Computed values

| formula | space group | system | method | result |
|---|---|---|---|---|
| ScxIn1−xNbO4 (x = 0.35) | P2/c | statistically disordered mixed crystal | r²SCAN | mean atomic volume 12 Å³ per atom |
| In2F3 | C2/m | (110)-oriented surface, F-terminated, with In beneath | r²SCAN | isotropic part of the surface stress tensor (positive for tension) 0.3 N/m |